Simulation summary

When an isolated sheet of orthorhombic GeAsSe [Pnna, orthorhombic] (1 monolayer) is calculated with r2SCAN+D3(BJ), the EA is 3.67 eV.
We ran PW91 on the (11-20) hexagonal ordered Cd₀.₅Zn₀.₅ surface [P-6m2, hexagonal] (7.3 Å thick) and found that its DOS near EF (about ±0.2 eV) is 0.448 states/eV per atom.